{"compound": "2H-AlN", "system": "As interstitial (As_i), charge state -1", "method": "r2SCAN", "remark": "rough, as an atom is too loosely held to be harmonic", "on-site force constant of As along the softest direction [eV/Å²]": 6.9, "on-site force constant of As along the intermediate principal axis [eV/Å²]": 27.4, "As self-force constant along the stiffest principal axis [eV/Å²]": 33.6}
{"compound": "alpha-Al2O3", "system": "As at the Al position (AsAl), relaxed off-site As configuration, -2 charge state", "method": "r2SCAN", "on-site force constant of As along the softest direction [eV/Å²]": 15.9, "on-site force constant of As along the intermediate principal axis [eV/Å²]": 21.0, "As self-force constant along the stiffest principal axis [eV/Å²]": 21.0}